Calculated properties

Compound & Space group & Case & Method & Result & measured \\
\hline
strontium platinum copper arsenide (Sr$_{2}$PtCu$_{3}$As$_{4}$) & P-4m2, tetragonal & lead-on-arsenic substitution (PbAs) (site 2 of 3), doped with 25% lead & rMS-RPBEl & density of states within about 0.4 eV of the Fermi level 0.340 states/eV per atom & - \\
zinc-blende CdS & F-43m, cubic & - & DFT-PBEsol & shear modulus (Hill average) 17.39 GPa; Young's modulus (Hill average) 47.70 GPa; elastic constant C11 74.51 GPa; elastic constant C12 55.71 GPa; elastic constant C44 26.22 GPa; Poisson's ratio (Hill average) 0.372 & CdS (P63mc): Young's modulus 45 GPa; CdS (hexagonal, P63mc): shear modulus 15 GPa (293 K, polycrystal average from single-crystal data), Poisson's ratio 0.38 (293 K, polycrystal average from single-crystal data) \\
D024 TiPd$_{3}$ & P6$_{3}$/mmc, hexagonal & platinum-on-titanium substitution (PtTi) (site 1 of 2), 1 out of 12 & MACE-MPA-0 (machine-learned potential) & substitution energy 2.14 eV & - \\
AlSiP$_{3}$ & Pnma, orthorhombic & (001) face, thickness t = 6.1 Å & HSE12s & theoretical band gap 1.81 eV & - \\